Task: estimate the B2GP-PLYP-D3(BJ)//ωB97X-D3(BJ) result for the gas-phase dissociative ionization e⁻ + SiMe3(CH2tBu) → SiMe3⁺ + CH2tBu + 2 e⁻ (remark: not checked against measurements).
Answer: thermochemical onset at 0 K 9.85 eV

Q: What does r2SCAN-D4//ωB97X-D3(BJ) give for the gas-phase dissociative ionization e⁻ + SeMeBr → SeMe + Br⁺ + 2 e⁻ (remark: not checked against measurements)?
A: The thermochemical onset at 0 K is 14.04 eV.

Q: What does r2SCAN-D4//ωB97X-D3(BJ) give for the gas-phase dissociative ionization e⁻ + CF3OO → CF3⁺ + O2 + 2 e⁻ (parent molecule: trifluoromethylperoxyl radical) (remark: not checked against measurements)?
A: The thermochemical onset at 0 K is 10.54 eV.

Q: What does r2SCAN-D4//ωB97X-D3(BJ) give for the gas-phase ion-pair formation e⁻ + EtSH → CH3CHSH⁺ + H⁻ + e⁻ (parent molecule: ethanethiol) (remark: not checked against measurements)?
A: The thermochemical onset at 0 K is 10.04 eV.

Q: What does r2SCAN-D4//ωB97X-D3(BJ) give for the IrOF2⁺ + F + 2e⁻ channel in electron ionization of gaseous IrOF3 (remark: not checked against measurements)?
A: The thermochemical onset at 0 K is 13.52 eV.

Task: estimate the r2SCAN-D4//ωB97X-D3(BJ) result for the gas-phase DEA channel Ga(CF3)3 + e⁻ → Ga(CF3)2⁻ + CF3 (remark: not checked against measurements).
Answer: thermochemical onset at 0 K 0.05 eV

Q: What does ωB97M-V//ωB97X-D3(BJ) give for the ScCl2(CO)⁺ + Cl + 2e⁻ channel in electron ionization of gaseous ScCl3(CO) (remark: not checked against measurements)?
A: The thermochemical onset at 0 K is 11.91 eV.

Q: What does r2SCAN-D4//ωB97X-D3(BJ) give for the gas-phase dissociative ionization e⁻ + TeEtCl → TeEt + Cl⁺ + 2 e⁻ (remark: not checked against measurements)?
A: The thermochemical onset at 0 K is 15.70 eV.